Within r²SCAN-D4//PBE0-D3(BJ), the gas-phase reaction In(NH2)2(NMe2) → In(NH2)2 + NMe2 (remark: not checked against measurements) is found to have a BDE at 298 K of 204.1 kJ/mol.
Within PBE0-D3(BJ), the gas-phase reaction SiBr4 → SiBr3 + Br is found to have a BDE at 298 K of 355.2 kJ/mol and a ΔS(298 K, 1 bar) for the reaction of 154 J/(mol K).
Within r²SCAN-D4//PBE0-D3(BJ), the gas-phase reaction Sn(SMe)4 → Sn(SMe)3 + SMe (remark: not checked against measurements) is found to have a BDE at 298 K of 252.9 kJ/mol.
Within r²SCAN-D4//PBE0-D3(BJ), the gas-phase reaction SbMe → Sb + Me is found to have a BDE at 298 K of 197.3 kJ/mol.
the gas-phase reaction Ta(NH2)5 → Ta(NH2)4 + NH2 was studied in r²SCAN-D4//PBE0-D3(BJ) (remark: not checked against measurements), where its BDE at 298 K equals 342.5 kJ/mol.
Within CCSD(T)//PBE0-D3(BJ), the gas-phase reaction SiH(OMe)3 → Si(OMe)3 + H is found to have a BDE at 298 K of 408.9 kJ/mol.
the gas-phase reaction ZnMe(OiPr) → ZnMe + OiPr was studied in PBE0-D3(BJ) (remark: not checked against measurements), where its BDE at 298 K equals 352.1 kJ/mol and its ΔS(298 K, 1 bar) for the reaction equals 158 J/(mol K).
the gas-phase reaction PCl → P + Cl was studied in ωB97M(2)//PBE0-D3(BJ), where its BDE at 298 K equals 317.0 kJ/mol.
the gas-phase reaction GaMe2(vinyl) → GaMe2 + vinyl was studied in ωB97M(2)//PBE0-D3(BJ) (remark: not checked against measurements), where its BDE at 298 K equals 360.3 kJ/mol.
the gas-phase reaction BH2(NEtMe) → BH2 + NEtMe was studied in ωB97M(2)//PBE0-D3(BJ) (remark: not checked against measurements), where its BDE at 298 K equals 557.7 kJ/mol.
the gas-phase reaction SiH3Br → SiH2Br + H was studied in CCSD(T)//PBE0-D3(BJ), where its BDE at 298 K equals 381.3 kJ/mol.
the gas-phase reaction ReCp(CO)2(NCMe) → ReCp(CO)2 + MeCN (NCMe: acetonitrile) was studied in PBE0-D3(BJ) (remark: not checked against measurements), where its BDE at 298 K equals 183.8 kJ/mol and its ΔS(298 K, 1 bar) for the reaction equals 144 J/(mol K).